DFT results

compound  space group  method  remark  bulk modulus [GPa]  lab value
Zr8OsRu  No. 2  DFT-PBEsol  -  121  -
Sc6Zn5Sn  No. 65  DFT-PBEsol  -  82  -
Pd4Bi3  No. 139  DFT-PBEsol  -  119  -
Ba2AgO4  I4/mmm  DFT-PBEsol  -  103  -
ScPtZn  No. 189  DFT-HSE06  -  123  -
Fe4PtNi  No. 47  PET-OMat-S (machine-learned potential)  doubtful: it relaxed to a cell whose proportions differ from the given one's by over 8%  164  -
NaAgC2  No. 123  PET-OMAD-S (machine-learned potential)  -  41  -
MgTiZn  P4/nmm  DFT-PBEsol  -  70  -
YPdAs  Pnma  PET-OMAD-S (machine-learned potential)  -  110  -
MgAg2GeO4  No. 82  DFT-r2SCAN  doubtful: the cell is unstable against strain in DFT  104  -
cubic barium fluoride  No. 225  DFT-PBEsol  -  62  bulk modulus 57 GPa (cubic, 293 K, polycrystal average from single-crystal data)
Al3B2P4As  No. 8  PET-MAD-S 1.6 (machine-learned potential)  -  100  -
Br4I3Cl  No. 44  r2SCAN+D3(BJ)  -  10  -
Li4Cd2Si2SeS5Te2  No. 1  MACE-MPA-0 (machine-learned potential)  -  33  -
NbNiGe  No. 139  PET-OMat-S (machine-learned potential)  -  178  -
Ta4Nb3N7  No. 187  DFT-PBEsol  -  352  -
Y4PtIn3  P4/mmm  PET-OMAD-S (machine-learned potential)  -  67  -
VCdI4  No. 12  rVV10  -  22  -
HgTeSe2  No. 12  rVV10  -  32  -
Zn2GeSiAs4  No. 82  DFT-r2SCAN  -  74  -
CaInGe  P63/mmc  DFT-HSE06  -  45  -
Co4AgAl5  No. 123  PET-OMat-S (machine-learned potential)  -  144  -
Sc2C3N6  No. 155  DFT-r2SCAN  -  96  -
Ti2NiAl  No. 139  DFT-PBEsol  -  137  -
VW3B8  P6/mmm  MACE-MPA-0 (machine-learned potential)  -  285  -
SnSi3C  Imm2  PET-MAD-S 1.6 (machine-learned potential)  -  104  -
Ta8B3P  No. 89  PET-MAD-S 1.6 (machine-learned potential)  -  216  -
HfTa3C2  P-3m1  DFT-PBEsol  -  229  -
half-Heusler ZrPdGe  No. 216  MACE-MPA-0+D3(BJ) (machine-learned potential)  -  149  -
Mg3LuSc2N3O3  No. 12  DFT-HSE06  -  182  -
Fe3RuZn12  No. 38  PET-OMat-S (machine-learned potential)  not the ground state  116  -
Pt3Ag7  No. 25  PET-OMAD-S (machine-learned potential)  -  151  -